Relaxed structures from a DFT study of SiH2I2 adsorbed on GaN(0001), with OH on three in four of the top Ga atoms and H2O on the rest

They can include metastable forms and reference structures, such as a clean host or a free molecule. Learned potentials proposed many of the starting structures, and made any amorphous part.

A slab (Ga48H26I2N48O12Si), relaxed in r2SCAN+rVV10 with the first 57 atoms held:
137
Lattice="11.0056 0 0 -5.5028 9.5311 0 0 0 33" pbc="T T F"
H 1.828 0.011 5
H -0.904 1.588 5.001
H 1.827 3.166 5.001
H 7.331 3.188 5
H 4.599 4.765 5.001
H 7.33 6.343 5
H 1.828 6.365 5.001
H -0.904 7.942 5.001
H 1.827 9.52 5.001
N 7.339 0.003 6.021
N 4.586 1.588 5.954
N 10.085 1.588 6.021
N 1.836 3.18 6.021
N 7.339 3.174 6.02
N -0.917 4.766 5.954
N 4.582 4.765 6.021
N -3.667 6.357 6.02
N 1.836 6.351 6.021
N -0.921 7.942 6.021
N 4.586 7.942 5.954
N -3.667 9.528 6.02
Ga 3.708 0.068 6.604
Ga 0.917 1.588 6.64
Ga 6.341 1.589 6.604
Ga 3.708 3.109 6.604
Ga -1.795 3.245 6.604
Ga 0.839 4.766 6.604
Ga 6.42 4.765 6.64
Ga -1.795 6.286 6.604
Ga 3.708 6.422 6.604
Ga 0.917 7.942 6.64
Ga 6.342 7.943 6.604
Ga 3.708 9.463 6.603
N 3.668 0 8.56
N 9.171 0 8.56
N 0.917 1.589 8.56
N 6.42 1.589 8.56
N -1.834 3.177 8.56
N 3.668 3.177 8.56
N 0.917 4.766 8.56
N 6.42 4.766 8.56
N -1.834 6.354 8.56
N 3.668 6.354 8.56
N -4.586 7.943 8.56
N 0.917 7.943 8.56
Ga 1.834 0 9.198
Ga 7.337 0 9.198
Ga -0.917 1.589 9.198
Ga 4.586 1.589 9.198
Ga 1.834 3.177 9.198
Ga 7.337 3.177 9.198
Ga -0.917 4.766 9.198
Ga 4.586 4.766 9.198
Ga -3.668 6.354 9.198
Ga 1.834 6.354 9.198
Ga -0.917 7.943 9.198
Ga 4.586 7.943 9.198
N -0.92 1.612 11.143
N 4.589 1.588 11.14
N 1.835 3.168 11.135
N 4.581 4.772 11.13
N -3.659 6.345 11.138
N 1.828 6.359 11.145
N -0.914 7.938 11.149
N 4.589 7.953 11.134
N -3.67 9.526 11.13
N 1.833 9.522 11.142
N 7.339 3.171 11.152
N -0.923 4.768 11.157
Ga 9.176 0.019 11.775
Ga 0.916 1.576 11.783
Ga 6.419 1.575 11.791
Ga -1.837 3.192 11.832
Ga 3.673 3.179 11.776
Ga 0.917 4.757 11.777
Ga 6.411 4.764 11.771
Ga -1.831 6.356 11.823
Ga 3.671 6.366 11.768
Ga -4.579 7.933 11.769
Ga 0.912 7.945 11.815
Ga -1.838 9.53 11.784
N 9.193 0.034 13.704
N 0.923 1.564 13.711
N 6.413 1.558 13.742
N 3.679 3.189 13.717
N 0.938 4.746 13.714
N 6.392 4.758 13.696
N 3.68 6.387 13.711
N 6.427 7.915 13.706
N -1.843 9.53 13.711
N 9.15 3.209 13.822
N -1.842 6.359 13.789
N 0.915 7.941 13.776
Ga 1.847 3.151 14.289
Ga 7.281 3.169 14.34
Ga 1.85 6.351 14.313
Ga 4.603 7.973 14.282
Ga -0.901 1.605 14.415
Ga 4.561 1.578 14.352
Ga 4.58 4.782 14.377
Ga 7.314 6.323 14.351
Ga -0.93 7.962 14.435
Ga -3.662 9.506 14.374
Ga 1.864 9.529 14.399
Ga -0.882 4.793 14.461
O 6.659 3.281 16.136
O -0.248 5.209 16.138
O 2.42 9.528 16.144
O 4.483 1.724 16.197
O -0.441 1.794 16.179
O 1.853 2.915 16.207
O 4.16 4.859 16.169
O 6.978 5.989 16.182
O 2.04 6.209 16.201
O 4.673 8.242 16.203
O -1.042 8.423 16.201
O -3.841 9.251 16.184
H 0.993 2.393 16.422
H 5.867 2.721 16.386
H 2.883 5.642 16.375
H 1.181 5.723 16.447
H 5.526 8.704 16.447
H 3.863 8.804 16.431
H 2.669 2.453 16.507
H -2.332 4.261 16.461
H 4.547 0.822 16.564
H -2.992 8.982 16.572
H 4.884 5.144 16.74
H 9.869 1.924 16.849
H -3.803 6.734 16.767
H 7.365 0.275 16.88
H -0.861 5.302 16.887
H -0.94 7.719 16.861
Si 7.461 4.364 17.31
H 6.252 4.659 18.109
I 8.214 2.35 18.831
I -2.197 6.272 18.823

A slab (Ga48H26I2N48O12Si), relaxed in r2SCAN+rVV10 with the first 57 atoms held:
137
Lattice="11.0056 0 0 -5.5028 9.5311 0 0 0 33" pbc="T T F"
H 1.828 0.011 5
H -0.904 1.588 5.001
H 1.827 3.166 5.001
H 7.331 3.188 5
H 4.599 4.765 5.001
H 7.33 6.343 5
H 1.828 6.365 5.001
H -0.904 7.942 5.001
H 1.827 9.52 5.001
N 7.339 0.003 6.021
N 4.586 1.588 5.954
N 10.085 1.588 6.021
N 1.836 3.18 6.021
N 7.339 3.174 6.02
N -0.917 4.766 5.954
N 4.582 4.765 6.021
N -3.667 6.357 6.02
N 1.836 6.351 6.021
N -0.921 7.942 6.021
N 4.586 7.942 5.954
N -3.667 9.528 6.02
Ga 3.708 0.068 6.604
Ga 0.917 1.588 6.64
Ga 6.341 1.589 6.604
Ga 3.708 3.109 6.604
Ga -1.795 3.245 6.604
Ga 0.839 4.766 6.604
Ga 6.42 4.765 6.64
Ga -1.795 6.286 6.604
Ga 3.708 6.422 6.604
Ga 0.917 7.942 6.64
Ga 6.342 7.943 6.604
Ga 3.708 9.463 6.603
N 3.668 0 8.56
N 9.171 0 8.56
N 0.917 1.589 8.56
N 6.42 1.589 8.56
N -1.834 3.177 8.56
N 3.668 3.177 8.56
N 0.917 4.766 8.56
N 6.42 4.766 8.56
N -1.834 6.354 8.56
N 3.668 6.354 8.56
N -4.586 7.943 8.56
N 0.917 7.943 8.56
Ga 1.834 0 9.198
Ga 7.337 0 9.198
Ga -0.917 1.589 9.198
Ga 4.586 1.589 9.198
Ga 1.834 3.177 9.198
Ga 7.337 3.177 9.198
Ga -0.917 4.766 9.198
Ga 4.586 4.766 9.198
Ga -3.668 6.354 9.198
Ga 1.834 6.354 9.198
Ga -0.917 7.943 9.198
Ga 4.586 7.943 9.198
N 1.837 0.002 11.141
N -0.912 1.593 11.132
N 1.833 3.17 11.138
N 7.335 3.173 11.137
N -0.902 4.786 11.135
N 4.58 4.771 11.139
N 7.339 6.345 11.134
N 1.822 6.362 11.142
N -0.913 7.938 11.147
N 4.583 7.941 11.135
N 4.594 1.58 11.159
N 1.82 9.525 11.153
Ga 9.167 0.003 11.755
Ga 0.919 1.586 11.79
Ga 6.429 1.59 11.805
Ga -1.82 3.205 11.751
Ga 3.666 3.174 11.77
Ga 0.928 4.766 11.809
Ga 6.418 4.761 11.769
Ga -1.833 6.358 11.814
Ga 3.645 6.362 11.789
Ga -4.583 7.937 11.761
Ga 0.905 7.932 11.842
Ga -1.831 9.511 11.812
N 9.174 0.008 13.695
N 0.901 1.579 13.748
N -1.805 3.227 13.662
N 3.679 3.178 13.716
N 0.967 4.738 13.739
N 6.413 4.742 13.711
N 3.644 6.367 13.728
N 6.415 7.932 13.696
N 6.445 1.608 13.809
N -1.871 6.352 13.752
N 0.913 7.944 13.79
N -1.835 9.51 13.752
Ga 4.575 1.584 14.301
Ga 10.06 1.625 14.261
Ga 7.408 3.213 14.324
Ga 4.579 4.776 14.279
Ga 7.316 6.347 14.331
Ga 4.582 7.941 14.266
Ga 1.848 3.157 14.377
Ga -3.673 9.516 14.362
Ga 1.845 9.507 14.357
Ga -0.84 4.828 14.462
Ga 1.777 6.337 14.551
Ga -0.903 7.871 14.576
O -0.062 6.293 15.67
H -0.897 4.014 15.974
O 9.557 1.677 16.115
O 7.016 6.028 16.142
O 4.366 1.638 16.215
O 2.165 3.006 16.192
O 7.795 3.537 16.217
O 4.62 4.896 16.186
O 4.819 8.121 16.178
O -4.06 9.434 16.185
O 2.283 9.457 16.173
H 8.822 0.949 16.257
O 2.586 6.24 16.254
O -1.339 8.626 16.274
H 3.507 2.16 16.396
H 7.476 4.477 16.398
H 5.422 5.418 16.437
H 3.733 5.479 16.375
H 5.685 8.696 16.354
H 4.249 0.661 16.464
H -0.297 6.156 16.611
H 4.02 8.456 16.624
H -3.288 9.058 16.637
H 1.435 2.649 16.712
H -3.44 6.455 16.822
H 7.139 0.136 16.86
H 1.944 6.038 16.942
H -1.132 8.039 17.015
Si -1.707 3.098 17.099
H -0.411 3.043 17.824
I -1.715 5.667 18.533
I 7.969 1.939 18.972

A slab (Ga48H26I2N48O12Si), relaxed in r2SCAN+rVV10 with the first 57 atoms held:
137
Lattice="11.0056 0 0 -5.5028 9.5311 0 0 0 33" pbc="T T F"
H 1.828 0.011 5
H -0.904 1.588 5.001
H 1.827 3.166 5.001
H 7.331 3.188 5
H 4.599 4.765 5.001
H 7.33 6.343 5
H 1.828 6.365 5.001
H -0.904 7.942 5.001
H 1.827 9.52 5.001
N 7.339 0.003 6.021
N 4.586 1.588 5.954
N 10.085 1.588 6.021
N 1.836 3.18 6.021
N 7.339 3.174 6.02
N -0.917 4.766 5.954
N 4.582 4.765 6.021
N -3.667 6.357 6.02
N 1.836 6.351 6.021
N -0.921 7.942 6.021
N 4.586 7.942 5.954
N -3.667 9.528 6.02
Ga 3.708 0.068 6.604
Ga 0.917 1.588 6.64
Ga 6.341 1.589 6.604
Ga 3.708 3.109 6.604
Ga -1.795 3.245 6.604
Ga 0.839 4.766 6.604
Ga 6.42 4.765 6.64
Ga -1.795 6.286 6.604
Ga 3.708 6.422 6.604
Ga 0.917 7.942 6.64
Ga 6.342 7.943 6.604
Ga 3.708 9.463 6.603
N 3.668 0 8.56
N 9.171 0 8.56
N 0.917 1.589 8.56
N 6.42 1.589 8.56
N -1.834 3.177 8.56
N 3.668 3.177 8.56
N 0.917 4.766 8.56
N 6.42 4.766 8.56
N -1.834 6.354 8.56
N 3.668 6.354 8.56
N -4.586 7.943 8.56
N 0.917 7.943 8.56
Ga 1.834 0 9.198
Ga 7.337 0 9.198
Ga -0.917 1.589 9.198
Ga 4.586 1.589 9.198
Ga 1.834 3.177 9.198
Ga 7.337 3.177 9.198
Ga -0.917 4.766 9.198
Ga 4.586 4.766 9.198
Ga -3.668 6.354 9.198
Ga 1.834 6.354 9.198
Ga -0.917 7.943 9.198
Ga 4.586 7.943 9.198
N -0.912 1.602 11.132
N 1.836 3.173 11.143
N 7.336 3.163 11.145
N -0.916 4.776 11.141
N 4.586 4.769 11.142
N 7.339 6.341 11.133
N 1.829 6.357 11.141
N -0.913 7.942 11.144
N 4.585 7.955 11.135
N -3.667 9.525 11.13
N 4.589 1.591 11.154
N 1.823 9.529 11.15
Ga 9.167 0.021 11.77
Ga 0.919 1.576 11.778
Ga 6.417 1.583 11.827
Ga -1.83 3.191 11.791
Ga 3.67 3.178 11.786
Ga 0.913 4.765 11.787
Ga 6.427 4.753 11.783
Ga -1.837 6.358 11.803
Ga 3.664 6.368 11.764
Ga -4.579 7.932 11.767
Ga 0.914 7.938 11.816
Ga -1.836 9.528 11.791
N 9.179 0.04 13.705
N 0.932 1.566 13.709
N -1.827 3.204 13.724
N 6.42 4.735 13.717
N 0.921 4.755 13.732
N -1.853 6.361 13.746
N 3.676 6.387 13.709
N 6.423 7.919 13.7
N -1.845 9.528 13.723
N 6.41 1.572 13.804
N 3.669 3.199 13.754
N 0.918 7.922 13.768
Ga 1.822 3.164 14.305
Ga 4.597 4.792 14.284
Ga 4.597 7.98 14.263
Ga -0.9 1.623 14.359
Ga 4.555 1.579 14.398
Ga 7.359 3.167 14.401
Ga -0.917 4.783 14.403
Ga 1.849 6.336 14.39
Ga 7.32 6.338 14.383
Ga -0.935 7.947 14.4
Ga -3.67 9.507 14.372
Ga 1.856 9.507 14.402
O 4.183 1.637 16.207
O -0.642 1.814 16.17
O 1.86 2.868 16.226
O 7.664 3.319 16.209
O -0.685 5.114 16.193
O 4.598 5.066 16.202
O 2.19 6.09 16.187
O 6.976 6.242 16.202
O -1.006 8.183 16.217
O 4.656 8.229 16.186
O -3.977 9.37 16.193
O 2.252 9.365 16.198
H 2.676 2.294 16.411
H 3.72 5.523 16.419
H 5.405 5.64 16.4
H 3.824 8.744 16.414
H 5.51 8.748 16.38
H 1.017 2.389 16.461
H 7.422 5.447 16.538
H 4.248 0.737 16.568
H 9.563 2.201 16.556
H 1.439 5.637 16.599
H -0.943 7.317 16.647
H -3.355 8.73 16.569
H 1.549 8.927 16.692
H 6.992 2.898 16.761
H -1.181 4.51 16.758
H 9.216 0.503 18.601
I 6.226 1.589 19.156
I -1.268 3.545 19.533
Si 8.612 1.378 19.622
H 8.774 0.846 20.989

A slab (Ga48H26I2N48O12Si), relaxed in r2SCAN+rVV10 with the first 57 atoms held:
137
Lattice="11.0056 0 0 -5.5028 9.5311 0 0 0 33" pbc="T T F"
H 1.828 0.011 5
H -0.904 1.588 5.001
H 1.827 3.166 5.001
H 7.331 3.188 5
H 4.599 4.765 5.001
H 7.33 6.343 5
H 1.828 6.365 5.001
H -0.904 7.942 5.001
H 1.827 9.52 5.001
N 7.339 0.003 6.021
N 4.586 1.588 5.954
N 10.085 1.588 6.021
N 1.836 3.18 6.021
N 7.339 3.174 6.02
N -0.917 4.766 5.954
N 4.582 4.765 6.021
N -3.667 6.357 6.02
N 1.836 6.351 6.021
N -0.921 7.942 6.021
N 4.586 7.942 5.954
N -3.667 9.528 6.02
Ga 3.708 0.068 6.604
Ga 0.917 1.588 6.64
Ga 6.341 1.589 6.604
Ga 3.708 3.109 6.604
Ga -1.795 3.245 6.604
Ga 0.839 4.766 6.604
Ga 6.42 4.765 6.64
Ga -1.795 6.286 6.604
Ga 3.708 6.422 6.604
Ga 0.917 7.942 6.64
Ga 6.342 7.943 6.604
Ga 3.708 9.463 6.603
N 3.668 0 8.56
N 9.171 0 8.56
N 0.917 1.589 8.56
N 6.42 1.589 8.56
N -1.834 3.177 8.56
N 3.668 3.177 8.56
N 0.917 4.766 8.56
N 6.42 4.766 8.56
N -1.834 6.354 8.56
N 3.668 6.354 8.56
N -4.586 7.943 8.56
N 0.917 7.943 8.56
Ga 1.834 0 9.198
Ga 7.337 0 9.198
Ga -0.917 1.589 9.198
Ga 4.586 1.589 9.198
Ga 1.834 3.177 9.198
Ga 7.337 3.177 9.198
Ga -0.917 4.766 9.198
Ga 4.586 4.766 9.198
Ga -3.668 6.354 9.198
Ga 1.834 6.354 9.198
Ga -0.917 7.943 9.198
Ga 4.586 7.943 9.198
N -0.916 1.584 11.136
N 4.588 1.597 11.148
N 1.833 3.178 11.144
N 7.336 3.164 11.138
N -0.916 4.768 11.144
N 4.586 4.772 11.135
N 7.341 6.344 11.128
N 1.828 6.362 11.148
N -0.909 7.941 11.146
N 4.583 7.958 11.135
N -3.666 9.528 11.13
N 1.825 9.526 11.161
Ga 3.673 0.001 11.774
Ga 9.165 0.007 11.805
Ga 0.917 1.581 11.773
Ga 6.416 1.587 11.817
Ga -1.833 3.172 11.781
Ga 3.67 3.186 11.785
Ga 0.916 4.771 11.793
Ga 6.426 4.757 11.773
Ga -1.837 6.357 11.795
Ga 3.67 6.372 11.773
Ga 0.913 7.94 11.832
Ga 6.42 7.93 11.765
N 3.667 0.008 13.705
N 0.93 1.575 13.709
N 3.668 3.211 13.745
N 9.174 3.165 13.71
N 6.425 4.744 13.698
N 0.92 4.768 13.749
N -1.841 6.355 13.738
N 3.686 6.388 13.702
N 6.43 7.921 13.689
N 9.159 0.019 13.761
N 6.402 1.586 13.788
N 0.907 7.932 13.808
Ga 1.829 3.177 14.32
Ga -0.927 4.756 14.343
Ga 4.607 4.8 14.293
Ga -3.667 9.509 14.283
Ga 7.332 0.001 14.428
Ga -0.9 1.603 14.391
Ga 4.551 1.597 14.391
Ga 7.35 3.178 14.38
Ga 1.872 6.345 14.403
Ga 7.327 6.339 14.382
Ga -0.952 7.951 14.406
Ga 4.609 7.965 14.372
O -0.455 1.7 16.172
O 4.176 1.716 16.19
O 1.865 2.893 16.221
O 7.617 3.435 16.184
O -0.928 4.705 16.178
O 4.663 5.078 16.198
O 2.32 6.149 16.164
O 7.04 6.216 16.195
O 4.977 8.087 16.169
O -1.32 8.231 16.188
O -3.714 9.243 16.193
H 2.701 2.35 16.416
H 1.014 2.39 16.436
H 3.805 5.566 16.422
H 5.479 5.657 16.376
H -4.585 8.74 16.381
H -2.903 8.691 16.415
H -1.695 4.195 16.497
H 7.436 5.379 16.495
H 4.337 0.863 16.619
H 4.264 8.503 16.672
H 9.819 1.895 16.768
H 7.088 2.874 16.763
H 1.616 6.212 16.832
H -0.896 7.629 16.824
I 7.36 0.06 17.018
H -0.414 5.586 17.133
O -0.009 6.297 17.796
Si -0.128 5.973 19.386
I -1.676 4.081 19.718
H 1.172 5.564 19.961
H -0.687 7.132 20.11

A slab (Ga48H24N48O12), relaxed in r2SCAN+rVV10 with the first 57 atoms held:
132
Lattice="11.0056 0 0 -5.5028 9.5311 0 0 0 29" pbc="T T F"
H 1.828 0.011 5
H -0.904 1.588 5.001
H 1.827 3.166 5.001
H 7.331 3.188 5
H 4.599 4.765 5.001
H 7.33 6.343 5
H 1.828 6.365 5.001
H -0.904 7.942 5.001
H 1.827 9.52 5.001
N 7.339 0.003 6.021
N 4.586 1.588 5.954
N 10.085 1.588 6.021
N 1.836 3.18 6.021
N 7.339 3.174 6.02
N -0.917 4.766 5.954
N 4.582 4.765 6.021
N -3.667 6.357 6.02
N 1.836 6.351 6.021
N -0.921 7.942 6.021
N 4.586 7.942 5.954
N -3.667 9.528 6.02
Ga 3.708 0.068 6.604
Ga 0.917 1.588 6.64
Ga 6.341 1.589 6.604
Ga 3.708 3.109 6.604
Ga -1.795 3.245 6.604
Ga 0.839 4.766 6.604
Ga 6.42 4.765 6.64
Ga -1.795 6.286 6.604
Ga 3.708 6.422 6.604
Ga 0.917 7.942 6.64
Ga 6.342 7.943 6.604
Ga 3.708 9.463 6.603
N 3.668 0 8.56
N 9.171 0 8.56
N 0.917 1.589 8.56
N 6.42 1.589 8.56
N -1.834 3.177 8.56
N 3.668 3.177 8.56
N 0.917 4.766 8.56
N 6.42 4.766 8.56
N -1.834 6.354 8.56
N 3.668 6.354 8.56
N -4.586 7.943 8.56
N 0.917 7.943 8.56
Ga 1.834 0 9.198
Ga 7.337 0 9.198
Ga -0.917 1.589 9.198
Ga 4.586 1.589 9.198
Ga 1.834 3.177 9.198
Ga 7.337 3.177 9.198
Ga -0.917 4.766 9.198
Ga 4.586 4.766 9.198
Ga -3.668 6.354 9.198
Ga 1.834 6.354 9.198
Ga -0.917 7.943 9.198
Ga 4.586 7.943 9.198
N -0.914 1.602 11.13
N 4.588 1.592 11.146
N 1.837 3.171 11.137
N 7.334 3.169 11.148
N -0.919 4.774 11.141
N 4.591 4.772 11.142
N 7.337 6.338 11.14
N 1.829 6.361 11.15
N -0.91 7.941 11.147
N 4.585 7.951 11.134
N -3.667 9.522 11.127
N 1.824 9.528 11.15
Ga 3.668 0 11.785
Ga 9.17 0.019 11.768
Ga 0.918 1.573 11.769
Ga 6.415 1.585 11.819
Ga -1.834 3.188 11.793
Ga 3.676 3.181 11.784
Ga 0.913 4.759 11.771
Ga 6.423 4.753 11.809
Ga -1.839 6.358 11.806
Ga 3.672 6.364 11.77
Ga 0.912 7.947 11.822
Ga 6.425 7.931 11.768
N 3.66 0 13.711
N 9.182 0.037 13.697
N 0.93 1.562 13.697
N -1.824 3.201 13.73
N 3.672 3.199 13.731
N 0.927 4.748 13.719
N 3.676 6.386 13.722
N 6.419 7.92 13.7
N 6.407 1.578 13.779
N 6.415 4.737 13.754
N -1.848 6.362 13.751
N 0.918 7.937 13.802
Ga 1.836 3.148 14.282
Ga 1.845 6.336 14.307
Ga 4.599 7.982 14.271
Ga 7.36 0.011 14.411
Ga -0.895 1.62 14.362
Ga 4.558 1.589 14.389
Ga 7.355 3.168 14.412
Ga -0.91 4.782 14.39
Ga 4.59 4.779 14.376
Ga 7.318 6.336 14.397
Ga -0.948 7.957 14.409
Ga -3.666 9.506 14.361
O 4.182 1.666 16.191
O -0.589 1.806 16.169
O 1.868 2.895 16.205
O 7.65 2.99 16.218
O 4.324 4.945 16.202
O -0.517 5.062 16.172
O 2.043 6.036 16.208
O 7.054 6.128 16.202
O -1.172 8.259 16.211
O 4.564 8.287 16.2
O -3.903 9.319 16.182
O 2.233 9.481 16.218
H 2.698 2.342 16.402
H 1.023 2.398 16.424
H 2.963 5.562 16.374
H 5.397 8.771 16.45
H 3.738 8.856 16.39
H 1.273 5.51 16.522
H 4.335 0.79 16.577
H 7.621 0.835 16.597
H 9.676 2.293 16.561
H 5.069 5.449 16.571
H -3.059 9.034 16.564
H 7.098 3.577 16.746
H -1.293 4.986 16.738
H -3.77 6.951 16.67
H -0.738 7.588 16.748
